With ωB97M-V/SMD//B3LYP-D4, we obtain for the first intermediate in the aqueous cleavage of the Si-O bond of Si(OH)3-OSO2OH (a cluster model of SiO2 in sulfuric acid) by HO2⁻ (keeping its O-O bond) (3 further explicit waters, etchant at 1 mol/L, associative path; at this point: adduct) a Wiberg bond index of the Si–O bond to the leaving group of 0.55, a charge of the central Si in Knizia's intrinsic atomic orbital scheme of 1.87 e and an IAO partial charge of the leaving oxygen atom of -0.96 e.

Calculations on a Zn atom (bonded to 5 O; 2.71 Å from the defect) at interstitial H (charge +1; as a hydroxyl; nearest metals In at 2.6 Å, In at 2.6 Å, Zn at 2.7 Å, In at 2.8 Å and In at 3.3 Å) in amorphous In-Ga-Zn oxide (In:Ga:Zn = 10:1:1) with LAK on r²SCAN geometries (remark: such values missed their lab check; a learned potential made the glass) yield a ⁶⁷Zn quadrupole coupling C_Q (eQV_zz/h) of -19.8 MHz.

With ωB97M-V/SMD//B3LYP-D4 with no outer waters, we obtain for the aqueous equilibrium [Ti(H2O)6]³⁺ + C2O4²⁻ ⇌ [Ti(C2O4)(H2O)4]⁺ + 2 H2O (ligand, in any protonation state: oxalate) (remark: this method missed its lab check; the method's mean absolute error on like measurements is 9.3 log units) a log10 of the complex formation constant at 25 °C of 23.9 and a ΔG° of reaction at 25 °C of -136.2 kJ/mol.

With r²SCAN+rVV10//rev-vdW-DF2, we obtain for the surface step Al(CH₃CH(CH₂)CH₃)2(EtCp)(a) → Al(CH₃CH(CH₂)CH₃)2(a) + EtCp(a) on Al/Ru-terminated RuAl (110) (remark: this method puts whole depositions too far uphill; an adsorbate's ring lies on the surface, and has nearly left its metal; the slab's lower magnetic state isn't used) a reaction energy with each species adsorbed separately of -0.38 eV.

With r²SCAN-D4/SMD//B3LYP-D4, we obtain for the breaking of the Sn-O bond in a cluster model of SnO₂, Sn(OH)₃-OSn(OH)₃, on reaction with F⁻ in the aqueous phase (6 further explicit waters, etchant at 1 mol/L, a path on which the metal first binds the new group) (remark: this method missed its lab check; the change with temperature is unreliable; rough, as its top isn't a saddle; the metal has fewer neighbors than in many solids, so may react far more easily than its film; the metal may hold too few waters; ωB97M-V's barriers on metals are below measured ones; forms with a further bridge, which can be much lower, were left out) a log10(k_Eyring/s⁻¹) per bond at 80 °C with 1 mol/L etchant of 5.7.

With PBEsol ΔSCF on r²SCAN+rVV10 geometries, we obtain for a C atom (bonded to N and 2 C, and to Rh of the surface; one of 2 alike) of intact adsorbed benzotriazole on bare Rh(111) surface (coverage 1.01 per nm²) (remark: not checked against measurements) a core-level C 1s binding-energy shift (relative to C bonded to N and 2 C in gaseous benzotriazole, a mean over 2 such atoms, after adding the adsorbate-free surface's work function) of -0.83 eV.

With PW6B95-D3(BJ)//ωB97X-D3(BJ), we obtain for the gas-phase silylation Zr(N(CH3)2)4 + SiH4 → Zr(N(CH3)2)3(SiH3) + HN(CH3)2 (remark: not checked against measurements) a ΔrH(298 K) of 73.3 kJ/mol.

With HSE06 ΔSCF on r²SCAN+rVV10 geometries, we obtain for an F atom (bonded to C; one of 5 alike) of intact adsorbed hexafluoroacetylacetone (enol) on bare anatase TiO2(101) (coverage 0.86 per nm²) (remark: its lab check passed, but had no case like this; at best metastable, as a reacted form is lower) a F 1s BE (vs. E_vac of the adsorbate-free surface, one-point calibration to experiment) of 693.72 eV.

With ωB97M-V/C-PCM//B3LYP-D4, we obtain for HF + Ga(NH₂)₂(NH₃)(NHGa(NH₂)₂(NH₃)) → GaF(NH₂)₂(NH₃) + Ga(NH₂)₃(NH₃) (in water) (undissociated molecules at 1 mol/L in pure water, no explicit solvent) (remark: checked against only a few measurements) a Gibbs free energy of reaction at 25 °C of -75.9 kJ/mol.

Calculations on CH₂CHCC(ads) on Ni₂Al₃(101̄1) with Al termination with RPBE//rev-vdW-DF2 (remark: the same calculation in rev-vdW-DF2 missed its lab check) yield a formation energy w.r.t. CH₄(g) + H₂(g) of 5.24 eV.

Calculations on the reaction 1/2 S2(g) → S(surface) on S-covered ZrN(100) at a coverage of 14.3 S atoms/nm², starting from the clean surface (0.84 nm² cell) with RPBE//r²SCAN+rVV10 (remark: not checked against measurements; a rebuilt layer, which a real surface needn't reach; its electronic state is in doubt; the slab may be too thin) yield a ΔEr averaged over coverage from 0 to this value of -1.22 eV and a mean ΔE_rxn from 9.5 nm⁻² up to this coverage of -0.22 eV.

Calculations on the etch step (*N)(*O)2Si(NH2) + HCl(g) → (*N)(*O)SiCl(NH2) + *OH (HCl breaking the Si-O back bond) on amorphous Si₂N₂O with NH₂, OH and NH surface densities of 1.7, 3.4 and 3.4 nm⁻², respectively (at the Si that starts bonded to O at 1.63, O at 1.64, N at 1.71 and N at 1.72 Å, whose 1.63 Å bond breaks, 1.18 nm² cell) with RPBE//r²SCAN+rVV10 (remark: not checked against measurements; a proton is already shared or passed in the adsorbed state; one patch of a glass that a learned potential made; one site of one small amorphous model; the surface is metastable, as it has a lower form) yield an adsorption energy ΔE_ads of the unreacted species (more negative = more strongly bound) of -0.32 eV.

Calculations on one impact of a neutral 25 eV Ar atom on Si(111) surface terminated by one H per top-layer Si, after replacement of 7.8 per nm² of the H by Cl (incident along the normal, on a line that passes 1.72 Å from Cl 2.1 Å above the top and 1.72 Å from Si at the top, slab at 0 K, at the moment of the greatest force on the projectile) with DFT (r2SCAN) (remark: not checked against measurements; one trajectory, not a mean) yield an E_pot − E_pot(slab at rest, projectile at ∞) of 5.52 eV.

Calculations on an O atom (neighbours In at 2.09 Å (which has 5 O), In at 2.10 Å (5 O), In at 2.15 Å (5 O)) in non-crystalline In–Ga–Zn oxide with [In]:[Ga]:[Zn] = 3:1:2 (defect-free, quenched sample 6, 1 eV broadening, energy scale calibrated to ZnO's measured peak) with r²SCAN with a full core hole (remark: such values missed their lab check; a learned potential made the glass) yield an O K-edge XAS peak position (5th of 5 peaks) of 545.7 eV.

Calculations on the reaction of aqueous Au(CH₂N₅)(H₂O) with CH₂N₅⁻ to form Au(CH₂N₅)₂⁻ and H₂O (ligand, in any protonation state: 5-aminotetrazolate) with LC-ωPBE-D3(BJ)/SMD//B3LYP-D4 with no outer waters (remark: the same calculation in ωB97M-V/SMD missed its lab check; the method's mean absolute error on like measurements is 10.4 log units) yield a log10 of the complex formation constant at 25 °C of 13.7.

With r²SCAN+rVV10, we obtain for a shorted capacitor of polar (Pca21) ZrO2 (111) between Ru(0001) electrodes (6 cation planes thick, hcp Ru strained to fit the film, abrupt single-domain model, polarization counted from cubic fluorite, with 1 O removed for each outermost cation at its top interface) (remark: not checked against measurements; such voltages were far off in lab checks, mostly with the wrong sign) a built-in voltage Vbi (top minus bottom electron barrier, D = 0) of -0.35 V.

With LC-ωPBE-D3(BJ)/SMD//B3LYP-D4, we obtain for Si-Si bond breaking by HF in the presence of H₃O⁺ in water for silicon modeled as a SiH₂(OH)-SiH₃ cluster (3 further explicit waters, etchant at 1 mol/L, its parts already together, associative path) (remark: this method missed its lab check) a ΔG(separated reactants → reactant complex) at 25 °C of 28.3 kJ/mol, a ΔG(separated reactants → TS1) for Si-F formation with 3 H transfers at 25 °C of 46.2 kJ/mol, a ΔG(INT) vs. separated reactants (adduct, 25 °C) of 14.4 kJ/mol, a TS2 free energy relative to the sum of the isolated reactants (Si-Si breaking, transfer of 3 H, T = 25 °C) of 119.7 kJ/mol and a Gibbs free energy of the product complex relative to the separated reactants at 25 °C of -91.2 kJ/mol.

With HSE06 ΔSCF on r²SCAN+rVV10 geometries, we obtain for an O atom (bonded to C; accepting an H bond from O) of intact adsorbed CoCp(CO)2 on hydroxylated (1̄11) surface of monoclinic ZrO₂ with 4.5 bridging OH groups per nm² (coverage 0.75 per nm²) (remark: not checked against measurements) a core-level O 1s binding-energy shift (relative to O bonded to C in gaseous CoCp(CO)2) of -0.44 eV.

Calculations on As-substituted ZrSi₂(021) (Si-terminated, one Si → As, site depth 5.6 Å) (axes c < a < b) with rev-vdW-DF2 yield a height of the arsenic atom over the uppermost atoms of the pristine surface of -5.57 Å, a shift of As from its lattice site of 0.03 Å, a distance from the arsenic atom to its nearest silicon neighbor of 2.50 Å, a distance from the arsenic atom to its nearest zirconium neighbor of 2.72 Å, a Bader charge of the arsenic atom of -1.08 e and a largest shift in a host atom's position of 0.31 Å.

Calculations on Co_2 on clean distorted-cubic TaN(100) (lowest form found, unreacted with the surface) with DFT-PBEsol (remark: the same calculation in r2SCAN+rVV10 missed its lab check; the intact adatom is only metastable; a soft, vacancy-free slab, unlike the real crystal) yield an energy gain per atom on clustering of isolated adatoms (positive if clustering is favorable) of 0.41 eV and a dissociation energy for loss of one atom as an isolated adatom of 0.82 eV.

With hybrid DFT (HSE06), we obtain for HfO₂, tetragonal, S.G. P42/nmc, cation sites 3.12% Al and 3.12% P (stress-free, one quasi-random Hf30AlPO64 cell) (remark: the same calculation in r2SCAN+rVV10 missed its lab check; the tetragonal cell is distorted, and is tetragonal only on average) a ⟨ε^S⟩, static relative permittivity of 35.6, a lowest principal static κ at fixed strain of 21.0, a middle eigenvalue of the static dielectric tensor at fixed strain of 41.1 and a maximum principal value of the clamped static dielectric tensor (constant strain) of 44.9.

Calculations on a substrate-free Hf₀.₅Zr₀.₅O₂ film 6 cation layers thick, cut parallel to the (1̄11) plane of the monoclinic P21/c crystal (Hf and Zr in alternate planes, with 2 H2O taken up on each face, doped with 1 Ti for Hf per 44 Å² cell, dopants in the second cation layer at the face with the higher vacuum level before doping) with PBEsol on r²SCAN+rVV10 geometries (remark: the same calculation in r2SCAN+rVV10 missed its lab check) yield a segregation energy ΔE_seg with respect to the slab's middle layers (negative values favour segregation) of -0.004 eV per Ti.

With vdW-DF2, we obtain for HNMe2 adsorbed on Pt(111), with a quarter layer of O in fcc hollows (2×2) (coverage 0.94 per nm², intact) (remark: not checked against measurements) a ΔE_ads (negative means binding) of -1.09 eV.

With HISS, we obtain for an N dangling bond (backed by three Ga) with O in place of the N near the interface of Si3N4 on the polar faces of Al0.25Ga0.75N (1.0 Å into the Al0.25Ga0.75N from interface 2, the N face, (000-1), of Al0.25Ga0.75N against Si3N4) (remark: one site in one model; shallow levels aren't counted) a charge state stable throughout the band gap of Al₀.₂₅Ga₀.₇₅N of 0.00 e.